crystal, space group, system, method, remark, result, lab value
LaYIn2O6, P3m1, at 9 GPa, HSE06@PBE, -, calculated smallest direct gap 3.266 eV, -
Cd2SeS, Pmn21, +0.5% biaxial strain in the (001) plane, r²SCAN, -, volume 27 Å³/atom, -
Ca2ZnN2, I4/mmm, +2.4% uniaxial strain parallel to [110], PET-MAD-S 1.6 (machine-learned potential), -, "energy relative to the unstrained cell 3.509 meV/atom; uniaxial stress, positive in tension 2.827 GPa", -
cinnabar-type CdTe, P3121, -, B3LYP, "doubtful: the step to a band edge, which was taken from another method's bands, may not hold here", calculated band gap 1.1 eV, "CdTe (zincblende, F-43m): band gap 1.56 eV (300 K)"
Ta4Co6RhCu, Cm, -2.4% biaxial strain in the (100) plane, GGA-PBEsol, -, lattice constant a 8.554 Å; lattice constant b 4.647 Å; lattice constant c 7.480 Å; density 13.89 g/cm³; mean distance to the nearest neighbour 2.430 Å; shortest distance from Co to its first shell of neighbours 2.288 Å, -
SiGe, P3m1, -, GFN1-xTB (tight binding), -, shear modulus (Hill average) 37.80 GPa; Young's modulus (Hill average) 97.47 GPa; elastic constant C11 134.6 GPa; elastic constant C12 54.49 GPa; elastic constant C13 40.83 GPa, -
CuMnSb, I-4m2, -4.5% uniaxial strain parallel to [100], DFT-LDA, -, net moment 0.0 μB/atom, -
AuIn3, Immm, on the lattice of CuIn3, GGA-PBEsol, -, density of states within about 0.2 eV of the Fermi level 0.358 states/eV per atom, -
LiPtAuGa, F-43m, -, GGA-PBE, without LO-TO splitting, top optical phonon 331 cm-1, -
WMo2CrN4, P3m1, -3% uniaxial strain parallel to [0001], GGA-PBEsol, -, "density of states within about 0.2 eV of the Fermi level 0.506 states/eV per atom; energy relative to the unstrained cell 20.19 meV/atom; uniaxial stress, positive in tension -22.64 GPa", -
fcc scandium dihydride, -, "(001)-plane biaxial strain: +3%, cell clamped out of plane", TPSS, -, calculated band gap 0.0 eV, -
Mg2ZnO3, P-3m1, "-2.4% biaxial strain in the (0001) plane, other dimensions held", GGA-PBEsol, -, static permittivity 12, -